PbSeSnTe (#10)
functional: DFT-r2SCAN
ΔH_f: -0.4 eV/atom

C₂PtU₂ (#139)
functional: DFT-r2SCAN
net magnetization: 0.7 μ_B/atom

AgCo₈NiPt₂ (#10), +1% uniaxial strain parallel to [010]
functional: DFT-PBEsol
maximum first-shell bond length around silver: 2.715 Å
average transverse strain: -0.408 %

CuInIrTi (#216), +1.6% equibiaxial strain in (111), other strain components zero
functional: DFT-r2SCAN
average nearest-neighbor distance ⟨d_NN⟩: 2.709 Å
shortest center-to-vertex distance in the Cu coordination polyhedron: 2.718 Å
maximum first-shell bond length around copper: 2.763 Å